DFT results

Task: estimate the DFT (r2SCAN) result for missing O atom with Cl added, near the boundary of amorphous SiO2 on amorphous InGaZnO4 (model 2) (2.3 Å into the amorphous InGaZnO4 from interface 1) (remark: one site in one model; not checked against measurements).
Answer: dissociation energy for release of a free Cl atom, defect charge q = +1 in both initial and final states 3.86 eV